First-principles data

DD-PBE0 on r2SCAN geometries run on added In atom in a-Si4O5N2, +2 charge state, Fermi level at the middle of the gap, averaged over supercells using the most stable site in each (remark: not checked against measurements; a learned potential made the glass) finished: incorporation energy relative to an isolated In atom = 0.33 eV
HSE06 on r2SCAN+rVV10 geometries run on wurtzite AlP, 180° domain wall, (21-30) wall plane, IDB*-type boundary kinked every 2½ cells, advancing by displacement of its kinks, biaxially strained by -3% in the plane normal to the polar axis (remark: not checked against measurements) finished: domain wall energy = 279.8 mJ/m², activation energy per unit area for moving the entire domain wall one step = 195.1 mJ/m²
CCSD(T)//ωB97X-D3(BJ) run on gaseous BMe(NH2)2, name: diamino(methyl)borane (remark: not checked against measurements) finished: adiabatic ionization energy (AIE) = 9.18 eV
r2SCAN+rVV10 run on one Co atom on free-standing monolayer h-BN with a single B vacancy, at 4% biaxial tension (remark: this method missed its lab check) finished: Eb at the lowest-energy site, relative to the free atom (positive = bound) = 8.69 eV, lowest-energy-site energy with respect to bulk cobalt = -3.79 eV, most favourable site energy, adatom on the perfect sheet taken as zero = -7.78 eV